Simulation summary

| formula | space group | system | method | density of electronic states g(E) within roughly 0.2 eV on either side of the Fermi level [states/eV per atom] |
|---|---|---|---|---|
| Ni3Sn2Sb2 (nickel tin antimonide) | C2/m | (001) surface, film thickness 15.4 Å | PBEsol | 0.509 |